DFT results

Be2PN3 (space group #36)
functional: derived from r2SCAN and from AFQMC on cohesion (with the RPA's size correction)
AFQMC cohesive energy density: 0.687 eV/Å³

Cu2GaAlS4 (space group #82)
functional: derived from r2SCAN and from AFQMC on cohesion (with the RPA's size correction)
AFQMC cohesive energy density: 0.223 eV/Å³

Be2SiON2 (space group #36)
functional: derived from r2SCAN and from AFQMC on cohesion (with the RPA's size correction)
AFQMC cohesive energy density: 0.746 eV/Å³

Li5InO4 (space group #59)
functional: derived from r2SCAN and from AFQMC on cohesion (with the RPA's size correction)
AFQMC cohesive energy density: 0.388 eV/Å³

CdCN2 (space group R-3m)
functional: derived from r2SCAN and from AFQMC on cohesion (with the RPA's size correction)
AFQMC cohesive energy density: 0.342 eV/Å³